Computed values

When tetragonal Ca<sub>6</sub>SnSiO<sub>2</sub> (space group P4/mmm) (ordered P4/mmm structure with 67% unlike-atom pairs) is calculated with LDA (remark: doubtful: it includes the strain energy of another functional's geometry), the energy relative to the ordered Fm-3m structure is -2.546 meV/atom.

When tetragonal Cs<sub>2</sub>LiLuI<sub>6</sub> (space group P4/mmm) (ordered P4/mmm structure with 33% unlike-atom pairs) is calculated with r²SCAN, the energy relative to the ordered Fm-3m structure is 61.49 meV/atom.

When tetragonal HfCo<sub>2</sub>Sn (space group P4/mmm) is calculated with PET-OMat-S (machine-learned potential), the energy relative to the ordered Fm-3m structure is 157.7 meV/atom.

When tetragonal Ba<sub>2</sub>TiSnO<sub>6</sub> (space group P4/mmm) (ordered P4/mmm structure with 33% unlike-atom pairs) is calculated with revTPSS (remark: doubtful: it includes the strain energy of another functional's geometry), the energy relative to the ordered Fm-3m structure is 11.00 meV/atom.

We ran LDA+U on tetragonal CrAlF<sub>6</sub> (space group P4/mmm) (ordered P4/mmm structure with 67% unlike-atom pairs) (remark: doubtful: it includes the strain energy of another functional's geometry) and found that its energy relative to the ordered Fm-3m structure is 7.939 meV/atom.

We ran AM05 on tetragonal Ba<sub>2</sub>LuBiO<sub>6</sub> (space group P4/mmm) (ordered P4/mmm structure with 33% unlike-atom pairs) (remark: doubtful: it includes the strain energy of another functional's geometry) and found that its energy relative to the ordered Fm-3m structure is 68.11 meV/atom.

We ran PBEsol0 on cubic Sr<sub>2</sub>AgBi (space group Pm-3m) (remark: doubtful: it includes the strain energy of another functional's geometry) and found that its energy relative to the ordered Fm-3m structure is 45.08 meV/atom.

When tetragonal Sr<sub>2</sub>HgGe (space group P4/mmm) (ordered P4/mmm structure with 33% unlike-atom pairs) is calculated with HSE06 (remark: doubtful: it includes the strain energy of another functional's geometry), the energy relative to the ordered Fm-3m structure is -43.79 meV/atom.

We ran r2SCAN+SOC on tetragonal K$_{2}$RbP (space group No. 123) (P4/mmm order with 33% unlike pairs) (remark: doubtful: it includes the strain energy of another functional's geometry) and found that its energy relative to the ordered Fm-3m structure is 320.8 meV/atom.

When tetragonal Ir<sub>2</sub>ZnAl (space group P4<sub>2</sub>/mmc) is calculated with HSE06 (remark: doubtful: it includes the strain energy of another functional's geometry), the energy relative to the ordered Fm-3m structure is 3.617 meV/atom.

We ran PBEsol on tetragonal YPd<sub>2</sub>Bi (space group P4/mmm) (ordered P4/mmm structure with 67% unlike-atom pairs) and found that its energy relative to the ordered Fm-3m structure is 91.00 meV/atom.

When MgZrF6 (space group P4/mmm) (P4/mmm order with 33% unlike pairs) is calculated with HSE06, the energy relative to the ordered Fm-3m structure is 285.8 meV/atom.

We ran HSE06 on tetragonal Ba<sub>2</sub>ZrGeO<sub>6</sub> (space group P4/mmm) (ordered P4/mmm structure with 67% unlike-atom pairs) and found that its energy relative to the ordered Fm-3m structure is 29.81 meV/atom.

When tetragonal Ba<sub>2</sub>MgWO<sub>6</sub> (space group P4/mmm) (ordered P4/mmm structure with 33% unlike-atom pairs) is calculated with PBEsol0 (remark: doubtful: it includes the strain energy of another functional's geometry), the energy relative to the ordered Fm-3m structure is 211.1 meV/atom.

We ran PBEsol on cubic Sc<sub>2</sub>RuAu (space group Pm-3m) (remark: doubtful) and found that its energy relative to the ordered Fm-3m structure is -50.69 meV/atom.

We ran RPA@PBEsol on tetragonal TiCu<sub>2</sub>Al (space group P4/mmm) (ordered P4/mmm structure with 67% unlike-atom pairs) (remark: doubtful: it includes the strain energy of another functional's geometry) and found that its energy relative to the ordered Fm-3m structure is 137.4 meV/atom.